Compound; Symmetry; Case; Method; Remark; Result
Au4In7Sn; P-43m; -; HSE06; doubtful; near-Fermi-level density of states (DOS, window half-width ≈ 0.4 eV) 0.279 states/eV per atom
HfZr4VN6; P3m1, No. 156; -; HSE06; "not the ground state; doubtful"; near-Fermi-level density of states (DOS, window half-width ≈ 0.4 eV) 0.359 states/eV per atom
Sr2Mg2Au2Si3Ge; C2, No. 5; -; PBEsol; -; "near-Fermi-level density of states (DOS, window half-width ≈ 0.4 eV) 0.236 states/eV per atom; GH 46.73 GPa; Hill Young's modulus EH 115.3 GPa; highest Γ-point phonon frequency of the simulation cell 407.4 cm^-1; alloy formation enthalpy from the I-4m2 parent compounds SrMgAuSi2 and SrMgAuGe2 -0.750 meV per atom; isotropic Poisson ratio (VRH) 0.234"
InAu2Sb; P1; -; HSE06; -; near-Fermi-level density of states (DOS, window half-width ≈ 0.4 eV) 0.333 states/eV per atom
V3GeS8; Immm, No. 71; -; HSE06; -; "near-Fermi-level density of states (DOS, window half-width ≈ 0.4 eV) 0.237 states/eV per atom; spin polarisation near the Fermi level 92.43 %; highest spin magnetic moment among all atomic sites 1.602 μ_B"
Cr6MnCoSn4; I4mm, No. 107; -; LDA; -; "near-Fermi-level density of states (DOS, window half-width ≈ 0.4 eV) 1.085 states/eV per atom; highest spin magnetic moment among all atomic sites 0.041 μ_B; alloy formation enthalpy from the P4mm parent compounds Cr3MnSn2 and Cr3CoSn2 -7.672 meV per atom"
Ga2GeSb2Te7; P-3m1; on the lattice of Sc2GeSb2Te7; r2SCAN+rVV10; doubtful; near-Fermi-level density of states (DOS, window half-width ≈ 0.4 eV) 0.298 states/eV per atom
WS3; Imma, No. 74; -; PBEsol; -; "near-Fermi-level density of states (DOS, window half-width ≈ 0.4 eV) 0.521 states/eV per atom; highest Γ-point phonon frequency of the simulation cell 494.6 cm^-1"